First-principles data

DFT (PBEsol) predicts that a (100)-oriented surface of V10Mo [C2/m, monoclinic] (slab thickness = 5.3 Å) has a N(E) within ~0.2 eV of EF of 1.532 states/eV per atom.

r2SCAN meta-GGA predicts that a (100)-oriented surface of Au7CuAl2 [I4/mmm, tetragonal] (slab thickness = 8.3 Å) (remark: doubtful) has a N(E) within ~0.2 eV of EF of 0.369 states/eV per atom.